First-principles data

r2SCAN+rVV10 gives C9H6O (P212121) a bulk over shear modulus of 2.53, a longitudinal sound speed of 3.84 km/s, a transverse sound speed of 1.95 km/s, a mean sound speed of 2.19 km/s, a Debye temperature of 303 K and a minimum lattice thermal conductivity of 0.93 W/(m K). r2SCAN predicts that Pr2NdPmN4 (P2/m) (remark: 4f levels left out) has a calculated least direct gap of 0.11 eV. r2SCAN predicts that Ca2Pd2Pt6P (Amm2) has a mean interband ε2 from 800 to 2500 nm of 44. r2SCAN gives Y8ZnC4 (C2/m) a net magnetic moment of 0.09 μB per atom. r2SCAN gives La2NiIrB2N2 (P-4m2) a field gradient Vzz (La) of -1.89 ×10²¹ V/m², a field gradient's asymmetry (La) of 0.93, a quadrupole coupling size (La) of 9.41 MHz, a highest NQR line (La) of 1.83 MHz, a field gradient Vzz (Ni) of 3.20 ×10²¹ V/m² and a field gradient's asymmetry (Ni) of 0.00. r2SCAN+rVV10 predicts that Fr2LiAcBr6 (Fm-3m) has a volume of 36.9 Å³ per atom. r2SCAN predicts that KLiO (Cmce) has an electron density of states mass of 0.48 m_e, an effective density of conduction states at 300 K of 8.3e+18 per cm³, a distance to the next conduction band of 1.20 eV, a hole mass of 3.9 m_e, a hole density of states mass of 15 m_e and an effective density of valence states at 300 K of 1.5e+21 per cm³. r2SCAN predicts that CaScO(AsO4) (C2/c) has a mean electron effective mass of 0.53 electron masses. r2SCAN+rVV10 gives SeS (P1) an electron mass (at 2° from the normal to the ab plane) of 0.46 m_e, an electron mass (at 5° from [1−10]) of 0.74 m_e and an electron mass (at 4° from [110]) of 1.4 m_e. r2SCAN predicts that CaY2Co (P4/mmm) has a nearest neighbours (Y–Co) of 2.94 Å and a nearest neighbours (Ca–Ca) of 3.48 Å. r2SCAN predicts that Rh2HfGa (Fm-3m) has a density of 12.3 g/cm³. r2SCAN+U gives BaSrYWO6 (P-1) a mean Bader charge (Ba) of 1.57 e, a mean Bader charge (Sr) of 1.63 e, a mean Bader charge (Y) of 2.20 e, a mean Bader charge (W) of 2.87 e and a mean Bader charge (O) of -1.38 e. r2SCAN+rVV10 predicts that Fr3BiO4 (P-1) has a nearest neighbours (Bi–O) of 2.02 Å and a nearest neighbours (Fr–O) of 2.88 Å. r2SCAN gives Co2GaAl (Fm-3m) an interband ε2 (0.5 eV) of 22, an interband ε2 (0.75 eV) of 20, an interband ε2 (1 eV) of 22, an interband ε2 (1.25 eV) of 22, an interband ε2 (1.5 eV) of 20 and an interband ε2 (2 eV) of 21. r2SCAN shifted to the HSE06 gap gives Ca2GaAlO5 (Cmc21) a refractive index at 589 nm (along a) of 1.87, a refractive index at 589 nm (along b) of 1.86 and a refractive index at 589 nm (along c) of 1.84. r2SCAN predicts that Ni7Sn3 (C2/m) has a states at the Fermi level of 0.52 per eV per atom. r2SCAN gives Ba2Pd6ZnIn (R-3) a unscreened plasma energy of free electrons of 2.85 eV, a least unscreened plasma energy over polarisations of 2.10 eV, a plasmonic quality −ε1/ε2 at 633 nm of 0.13, a sunlight absorbed by an opaque piece of 45 %, a daylight through a 10 nm film of 34 % and a width of hyperbolic range of 0.00 eV. r2SCAN predicts that Sc3Zn4Ge4 (C2/m) has a states at the Fermi level per eV per atom of its element (Sc 3d) of 0.68, a states at the Fermi level per eV per atom of its element (Zn 3d) of 0.009, a states at the Fermi level per eV per atom of its element (Ge 4s) of 0.018 and a states at the Fermi level per eV per atom of its element (Ge 4p) of 0.13. r2SCAN gives CaMg5Rh6 (Immm) an interband ε2 (3 eV) of 7.7 and an interband ε2 (5 eV) of 5.6. r2SCAN predicts that Hf2Rh3In2 (R-3m) has a reflectance (450 nm) of 42 %, a reflectance (550 nm) of 49 %, a reflectance (633 nm) of 46 % and a reflectance (650 nm) of 45 %. r2SCAN predicts that YCo4Al (P-6m2) has a colour CIELAB (L*) of 82, a colour CIELAB (a*) of -1, a colour CIELAB (b*) of 3 and a colour CIELAB (C*) of 3. r2SCAN gives ScZr3Sn2C2 (P3m1) an interband ε2 (3 eV) of 12 and an interband ε2 (5 eV) of 10. r2SCAN predicts that HfWMn4 (F-43m) has an elastic constant (C11) of 227 GPa, an elastic constant (C12) of 58.7 GPa and an elastic constant (C44) of 93.8 GPa. r2SCAN shifted to the HSE06 gap gives Ba3PdAl10O20 (C2/m) an onset of direct absorption at 1 per μm of 4.41 eV, a calculated onset above band gap of 0.45 eV, an onset of direct absorption at 10 per μm of 4.72 eV, a direct absorption at 589 nm of 0.00 per μm and an efficiency of an ideal solar cell 0.5 μm thick by direct absorption of 0.0 %.